DFT results

Task: estimate the r2SCAN meta-GGA result for Bi7Ta3O18 in P1.
Answer: electronic part of the relative permittivity (ε_el) 5.67, phonon contribution to the static permittivity 68.9, real part of the refractive index 2.38, refractive index anisotropy (Δn) 0.109, sub-bandgap reflectance 0.167 and electronic dipole polarizability 59.7 Å³ per formula unit

Q: What does r2SCAN meta-GGA give for Sr₅Ta₄O₁₅ in P3̄m1 (remark: has imaginary modes)?
A: The electronic part of the relative permittivity (ε_el) is 4.21, the real part of the refractive index is 2.05, the refractive index anisotropy (Δn) is 0.096, the sub-bandgap reflectance is 0.119, the electronic dipole polarizability is 39.5 Å³ per formula unit and the wavenumber of the highest-lying longitudinal polar phonon is 901 cm⁻¹.

Task: estimate the r2SCAN meta-GGA result for Ca₄AsPO in I4mm.
Answer: electronic part of the relative permittivity (ε_el) 6.70, phonon contribution to the static permittivity 16.6, real part of the refractive index 2.59, refractive index anisotropy (Δn) 0.088, sub-bandgap reflectance 0.196 and electronic dipole polarizability 24.2 Å³ per formula unit

Task: estimate the r2SCAN meta-GGA result for calcium erbium sulfide in Pnma.
Answer: electronic part of the relative permittivity (ε_el) 5.60, phonon contribution to the static permittivity 9.20, real part of the refractive index 2.37, refractive index anisotropy (Δn) 0.107, sub-bandgap reflectance 0.165 and electronic dipole polarizability 23.4 Å³ per formula unit